Computed values

When Si7C in P-43m (+1.6% biaxial strain in the (111) plane, other dimensions held) is calculated with Tersoff (force field), the strain energy is 7.582 meV/atom and the average in-plane stress (σxx + σyy)/2 (tensile > 0) is 4.332 GPa. We ran PET-OMat-S (machine-learned potential) on FePdB2 in I-4m2 and found that its G_VRH is 73.83 GPa, its polycrystalline Young's modulus (Hill) is 199.0 GPa, its C11 is 305.9 GPa, its C12 is 157.4 GPa, its C13 is 195.8 GPa and its C33 is 250.3 GPa.